Simulation summary

[PBEsol on r2SCAN+rVV10 geometries] a free-standing (011) film of 8 cation layers cut from polar orthorhombic (Pca21) ZrO2, polar axis c, with 2 H2O taken up on each face and 1 × (H⁺ taken off on the positive face and H⁺ added on the negative face) per 38 Å² cell (remark: not checked against measurements; sensitive to the arrangement of H): E_vac at the face with positive polarisation charge referenced to E_vac at the face with negative polarisation charge = 1.02 eV
[RPBE at r2SCAN's lattice] diamond cubic elemental silicon, substitutional N impurity neighboring a substitutional C impurity, charge 0, C3v symmetry: ⟨d(N–Si)⟩ (defect N, 3 neighbors, 64-site cell, 1 k-point) = 1.853 angstrom, ⟨d(C–Si)⟩ (defect C, 3 neighbors, 64-site cell, 1 k-point) = 1.900 angstrom
[GGA-PBEsol] MIM capacitor stack with an amorphous HfO2 dielectric and Ru(0001) electrodes, interface 2 (remark: one small model of the interface; the same calculation in HSE06 failed its lab check): metal/oxide electron barrier height = 1.89 eV
[r2SCAN meta-GGA] β-Si3N4 (P63/m), Hf on Si's site next to Si on N's site, charge +3, Cs symmetry, atom: the defect's Si, with 4 N and 1 Si as neighbours (remark: further local modes may be missing): on-site force constant along the stiffest axis (all other atoms fixed) = 52.0 eV/Å², intermediate principal value of the onsite force-constant tensor Φii (all other atoms clamped) = 31.3 eV/Å², lowest eigenvalue of the single-atom Hessian (all other atoms frozen) = 22.9 eV/Å²
[RPBE//rev-vdW-DF2] the reaction SiO* → O* + Si* on Si-terminated hexagonal MoSi2(10-11) (remark: not checked against measurements): energy change of the surface reaction, each species adsorbed on its own = -0.44 eV
[optB88-vdW//rev-vdW-DF2] SiHCl2(ads) → SiHCl(ads) + Cl(ads) on the Ru(0001) surface (remark: not checked against measurements): energy change of the surface reaction, each species adsorbed on its own = -0.58 eV
[scalar-relativistic r2SCAN] isolated system of one neutral germanium atom and one neutral silver atom, lowest electronic state found, spin-unrestricted: ⟨S²⟩ value at R = 1.3 Å = 3.76, ⟨S²⟩ value at R = 1.4 Å = 3.76, ⟨S²⟩ value at R = 1.5 Å = 3.76, ⟨S²⟩ value at R = 1.6 Å = 0.76, ⟨S²⟩ value at R = 1.8 Å = 0.76, ⟨S²⟩ value at R = 2 Å = 0.76
[r2SCAN meta-GGA] near-interface V_O at the 4H-SiC(1-100)/SiO2 interface, 4.6 Å into the amorphous SiO2 from interface 2, at a site bonded to 2 Si (remark: one site in one model; shallow levels aren't counted): favoured charge state with the Fermi energy at the 4H-SiC VBM = 2 e, defect charge state with the Fermi level at the conduction band edge of 4H-SiC = 0.00 e
[rev-vdW-DF2 with spin-orbit coupling] van der Waals stack of 4 WSe2 monolayers arranged as AbA/BcB/AbA/BcB, sites lettered from the bottom, anions in capitals, doped by two symmetric gates, carriers at 300 K, atoms held fixed (remark: not checked against measurements): fraction of holes in layer 1 from the bottom at p = 3×10¹³ cm⁻² = 0.28, fraction of holes in layer 2 from the bottom at p = 3×10¹³ cm⁻² = 0.23, fraction of holes in layer 3 from the bottom at p = 3×10¹³ cm⁻² = 0.13, fraction of holes in layer 4 from the bottom at p = 3×10¹³ cm⁻² = 0.37, fraction of holes in layer 1 from the bottom at p = 1×10¹³ cm⁻² = 0.16, fraction of holes in layer 2 from the bottom at p = 1×10¹³ cm⁻² = 0.34
[rev-vdW-DF2] F/Mo(110), 1.8 F atoms/nm², most stable site: maximum host-atom displacement = 0.09 angstrom, elastic energy of the host crystal = 0.11 eV
[r2SCAN+rVV10//rev-vdW-DF2] SiFI3* ⟶ SiI3* + F* at the Si-terminated (011) facet of PtSi (lattice constants b < a < c) (remark: not checked against measurements; a pose with a barely broken bond is lower): energy change of the surface reaction, each species adsorbed on its own = -1.74 eV
[r2SCAN+rVV10] wurtzite Al0.67Sc0.33N with 8.33% of the anions replaced by P, stress-free, one quasi-random Al32Sc16P4N44 cell, uniform polarization reversal through the layered hexagonal structure: volume per cation at the transition state = 23.14 Å3, c/a (TS) = 1.274, calculated band gap (at the transition state) = 1.27 eV